intermetallic MgPd2Ga (1 1 0) surface in Fm-3m, cubic, slab thickness = 4.4 Å / r2SCAN / electronic DOS in a window of about ±0.2 eV centered on the Fermi energy 0.453 states/eV per atom
Ge9Si2C in P3m1 / BEEF-vdW / electronic DOS in a window of about ±0.4 eV centered on the Fermi energy 0.092 states/eV per atom